{"formula": "wurtzite-type AlN with indium substituted on 25% of the cation sites", "case": "zero stress, one Al36In12N48 special quasirandom structure (SQS)", "xc": "r2SCAN meta-GGA", "static dielectric constant in the c-plane, strain-clamped": 8.78, "c-axis static dielectric constant, strain-clamped": 10.20}
{"formula": "the transition state of the gas-phase insertion Pt(CH3)2(cod) + SiF2 → Pt(SiF2CH3)(CH3)(cod)", "case": "singlet path; cod: 1,5-cyclooctadiene", "xc": "ωB97X-D3(BJ)", "magnitude of the imaginary wavenumber [cm-1]": 224, "q_Hirshfeld (first reactant fragment) [e]": 0.11}
{"formula": "zinc-blende SiGe", "sg": "F-43m", "case": "Sb on Si's site, an ordered alloy, in its lowest form at each charge", "xc": "HSE06 hybrid DFT", "remark": "not checked against measurements", "formation energy relative to the unstrained crystal at -1.5% hydrostatic volume strain, charge +1, Fermi energy at the valence band edge [meV]": 109, "formation energy relative to the unstrained crystal at +1.5% hydrostatic volume strain, charge +1, Fermi energy at the valence band edge [meV]": -105, "strain-induced shift in formation energy under -2% in-plane biaxial strain on (001), q = +1, EF = E_VBM [meV]": 286, "strain-induced shift in formation energy under +2% in-plane biaxial strain on (001), q = +1, EF = E_VBM [meV]": -9, "change in defect formation energy at -1% strain under uniaxial stress along [110], charge state +1, Fermi level at the VBM [meV]": 116, "change in defect formation energy at +1% strain under uniaxial stress along [110], charge state +1, Fermi level at the VBM [meV]": -3}
{"formula": "gaseous iPr", "case": "name: isopropyl radical", "xc": "PBE0-D3(BJ)//ωB97X-D3(BJ)", "remark": "this method's mean absolute error is over its lab check's limit; more diffuse functions might bind the anion more; the ion is at best metastable", "adiabatic electron affinity [eV]": -0.41}
{"formula": "monoclinic indium gallium zinc oxide (InGaZnO4)", "sg": "P2/m, No. 10", "case": "substitutional manganese impurity at the gallium site (Mn_Ga), Ga and Zn ordered in rows, charge +1, spin 3/2, about Cs symmetry, nucleus: In with 6 O at 2.13 to 2.26 Å, 3.62 Å from the atom with the most spin, mean of 2 alike", "xc": "HSE06 hybrid DFT", "remark": "the isotropic part lacks core polarization", "¹¹⁵In isotropic hyperfine constant [MHz]": 9.18, "anisotropic ¹¹⁵In hyperfine interaction constant b (A∥ = a + 2b) [MHz]": 0.92}
{"formula": "plasma-free ALD of Ru on Ru(0001) with Ru(CH2=CHCH=CH2)(C6H5C2H5) pulsed first, HI second and H2 third", "case": "doses: 10 Pa for 2 s then 100 Pa for 10 s then 100 Pa for 10 s, with 5 s purges, PhEt: ethylbenzene", "xc": "a mean-field microkinetic model on optB88-vdW//rev-vdW-DF2 (worse than guessing on published processes)", "remark": "this model missed its lab check; the precursor already loosens a ligand as it lands; the model has no sink for the precursor's carbon, so any that stays limits growth; no growth of Ru, with solid C favoured; that may be false, as this functional puts deposition too far uphill", "net Ru gain per ALD cycle at a substrate temperature of 200 °C [atoms/nm²]": 0.00}
{"formula": "hydrolytic cleavage of the vanadium–oxygen bond of the V2O5 model compound VO(OH)2-OVO(OH)2 by H2O in an aqueous medium", "case": "hydrolysis in pure water, 3 additional explicit water molecules", "xc": "ωB97M-V/C-PCM//B3LYP-D4", "remark": "this method missed its lab check; the metal has fewer neighbors than in many solids, so may react far more easily than its film; the metal may hold too few waters; ωB97M-V's barriers on metals are below measured ones; forms with a further bridge, which can be much lower, were left out", "activation free energy at 25 °C (largest rise from the reactants or any earlier minimum) [kJ mol⁻¹]": 89.2, "log10 of the per-bond transition state theory rate in s⁻¹ at 25 °C in pure H2O": -2.8}
{"formula": "isolated slab with 6 metal-atom layers built from bulk P21/c HfO2 in the (001) orientation", "case": "NH3 adsorbed on both faces, 1 per 26 Å² on each", "xc": "r²SCAN+rVV10", "remark": "not checked against measurements; sensitive to the arrangement of H", "mean d(cation–NH2) for NH2 bonded to 2 cations on the face with higher E_vac [Å]": 2.25, "avg. Bader charge of 2-fold cation-coordinated NH2 on the slab face with higher E_vac [e]": -0.58, "mean bond distance from O to its 2 nearest-neighbor cations at the surface where the vacuum level is higher [Å]": 2.00, "average net Bader charge of O with 2 cation neighbors at the face with the higher E_vac [e]": -1.26, "mean bond distance from O to its 3 nearest-neighbor cations at the surface where the vacuum level is higher [Å]": 2.11, "average net Bader charge of O with 3 cation neighbors at the face with the higher E_vac [e]": -1.32}
{"formula": "diffusion of B along the Σ3 (112) symmetric tilt grain boundary with a [1-10] tilt axis in bcc Mo", "xc": "RPBE", "remark": "the same calculation in r2SCAN missed its lab check", "ΔE_seg (reference: most stable solute site in bulk Mo, negative = segregation favored) [eV]": -1.21}
{"formula": "the aqueous conversion of [TiO(NO3)(OH)(H2O)3] (distorted octahedral, singlet, ligand bound by 1 O) to [TiO(NO3)(OH)(H2O)2] (octahedral, singlet, ligand bound by 2 O)", "case": "balanced by liquid water; ligand, in any protonation state: nitrate", "xc": "r²SCAN-D4/SMD//B3LYP-D4 with no outer waters", "remark": "not checked against measurements", "standard Gibbs energy difference (products − reactants) at 25 °C [kJ mol⁻¹]": -1.9}
{"formula": "wz-AlN:Mg,Ta with 25% Mg and 12.5% Ta as percentages of all cation sites", "case": "zero pressure, single Al30Mg12Ta6N48 SQS realization, lowest switching path found with all atoms free to move independently, 48 f.u.", "xc": "r²SCAN+rVV10", "remark": "not checked against measurements", "energy barrier for polarization reversal [meV per formula unit]": 59.8}
{"formula": "tetragonal copper dialuminide (CuAl2)", "sg": "I4/mcm, No. 140", "case": "substitutional titanium impurity at the copper site (Ti_Cu)", "xc": "RPBE + defect scattering theory", "remark": "not checked against measurements", "average residual resistivity per at.% over crystal directions, dilute limit [μΩ cm per at.%]": 13.4}